| Crystal | Space group | System | Method | Remark | Result |
|---|---|---|---|---|---|
| clean (101)-oriented anatase-type TiO2 surface | - | surface O atom (bonded to 2 Ti, and to Si of the adsorbate; 0.2 Å above the adsorbate-free surface's top heavy atom) beside reacted SiHCl3 (split into Cl2HSi (on O and Ti) and Cl (on Ti)), surface coverage 0.86 nm⁻² | r²SCAN+rVV10 | other products may be lower | shortest O–Ti bond length 2.04 Å; longest O-Ti bond distance 2.17 Å; O–Si bond length to the adsorbate 1.61 Å |
| the reactant complex of the gas-phase abstraction CrO2Cl2 + SiCl3 → CrO2Cl + SiCl4 | - | doublet | r²SCAN-D4//ωB97X-D3(BJ) | not checked against measurements | H − H(separated reactants) at 298 K -7.8 kJ/mol |
| a-In–Ga–Zn–O with cation ratio In:Ga:Zn = 2:1:3 | - | O atom (bonded to 1 In and 3 Zn; 2.78 Å from the defect) at interstitial H (charge -1; as a hydroxyl; nearest metals Zn at 2.3 Å, Zn at 2.4 Å, Ga at 2.7 Å, Zn at 2.9 Å and Ga at 3.0 Å) | r2SCAN | such values missed their lab check; a learned potential made the glass; it may ionize in a larger cell; metals trap two of the electrons, and in HSE06 such forms are almost never as stable as charge +1 | ¹⁷O QCC (C_Q) 2.52 MHz; quadrupole asymmetry parameter η 0.67 |
| rock-salt PbSe | Fm-3m | interstitial Cr | DD-RSH-CAM | a lower state may be missing; a charge may not be stable; this method missed its lab check on levels | 0–0 transition energy for electron capture starting from charge state +2 0.29 eV; structural relaxation energy after a defect of charge +2 captures an electron 0.28 eV; average vibrational quantum for electron capture by a centre of charge +2 15 meV; S (Huang–Rhys, lower bound) for e⁻ capture at q = +2 19.2; classical barrier for nonradiative electron capture in the +2 charge state 0.00 eV |
| the aqueous oxidation of the Ge-Si bond of GeH2(SiH3)-SiH3 (a cluster model of SiGe) by H2O2 | - | 6 further explicit waters, etchant at 1 mol/L, multistep oxidation | ωB97M-V/C-PCM//B3LYP-D4 | this method missed its lab check; the change with temperature is unreliable; a lower path may exist; ωB97M-V's barriers for Ge and SiGe are far above those from measured etch rates | common logarithm of the transition-state theory (TST) rate per bond per second in 1 molar etchant at 80 °C -9.1 |
| Ti(C6H6)2 adsorbed on the CH3-precovered, Si-terminated C54-TiSi2(111) surface (7.7 CH3/nm²) | - | slab area 1.82 × 10⁻¹⁴ cm² per cell | rev-vdW-DF2 | the surface itself rearranges | total net Bader charge summed over the adsorbate atoms 0.06 e; work function change upon adsorption, ΔΦ -0.26 eV; top harmonic vibrational frequency of the adsorbed species 3126 cm⁻¹ |
| a-In-Zn-O (cation ratio In:Zn = 1:2) | - | O atom (bonded to 4 In; 2.62 Å from the defect) at an O vacancy (charge +2; the missing O was bonded to 2 In and 2 Zn; nearest metals In at 2.4 Å, In at 2.4 Å, Zn at 2.5 Å, Zn at 2.5 Å and Zn at 2.8 Å) | r2SCAN | not checked against measurements; a learned potential made the glass; includes a lasting rearrangement of the glass; without the cell's charged background, about 0.2 eV higher per unit of positive charge; with the core hole its sign may differ | initial-state O 1s core-level shift (CLS) from the mean O binding energy in the defect-free film 0.42 eV; ΔEB(O 1s, initial state) with respect to the same site in the defect-free cell 0.35 eV |
| Si | Fd-3m | Bi on Si's site at the Frank partial of vacancy type, Burgers vector 1/3⟨111⟩, line along ⟨110⟩, fault plane (111), core structure: 5/7 ring, with every atom fourfold, one defect per 15.4 Å of line | HSE06 on r²SCAN geometries | not checked against measurements | stable q (core site, EF − EV = Eg/2) 1 e; most stable charge state in the bulk with the Fermi level at mid-gap 1 e; +1/0 charge-state transition energy at the dislocation core, referenced to the bulk valence band edge 0.81 eV |
| Si-Cl cleavage reaction between the HF2⁻ anion and halogen-etched silicon in aqueous media (cluster model: Si(SiH3)3-Cl) | - | no extra explicit waters, [etchant] = 1 mol/L, by an associative mechanism | PBE0-D3(BJ)/SMD//B3LYP-D4 | this method missed its lab check; no saddle was found, so a constrained structure stands in for it; in ωB97M-V/SMD it lies below a neighboring minimum, so is no barrier from that side; with so few waters the separated reactants lie too high, so the etchant seems too reactive | activation free energy ΔG‡ from the isolated reactants to TS1 at 25 °C (H transfer with formation of the Si-F bond) 31.4 kJ/mol |
| a-Ga-Zn-O (cation ratio Ga:Zn = 1:1) | - | Ga atom (bonded to 4 O; 3.98 Å from the defect) at interstitial H (charge +1; as a hydroxyl; nearest metals Zn at 2.4 Å, Ga at 2.4 Å, Zn at 2.4 Å, Ga at 2.6 Å and Zn at 3.0 Å) | HSE06 on r²SCAN geometries | such values missed their lab check; a learned potential made the glass | gallium-71 quadrupolar coupling C_Q -19.4 MHz |
| the gas-phase protolysis Sn(CH3)4 + CH3C(O)OH → Sn(CH3C(O)O)(CH3)3 + CH4 | - | - | ωB97X-D3(BJ) | - | Sn–O internuclear separation for the new bond in the first-listed product 2.06 Å; Sn–O Mayer bond order in the first product (new bond) 0.78; charge on Sn in the first product from Hirshfeld population analysis 0.59 e; r_H–C (new bond in product 2) 1.10 Å; H–C Mayer bond order in the second product (new bond) 1.00 |
| amorphous In-Ga-Zn oxide (In:Ga:Zn = 10:1:1) | - | O atom (of a hydroxyl; neighbours In at 2.20 Å (which has 4 O), Zn at 2.30 Å (5 O), In at 2.37 Å (6 O); H at 0.976 Å; 0.98 Å from the defect) at interstitial H (charge -1; as a hydroxyl; nearest metals Ga at 2.7 Å, Zn at 2.7 Å, In at 2.8 Å, In at 3.0 Å and In at 3.2 Å) | HSE06 on r²SCAN geometries | such values missed their lab check; a learned potential made the glass; it may ionize in a larger cell; metals trap two of the electrons, and in HSE06 such forms are almost never as stable as charge +1; includes a lasting rearrangement of the glass | ¹⁷O QCC (C_Q) -5.94 MHz; quadrupole asymmetry parameter η 0.46 |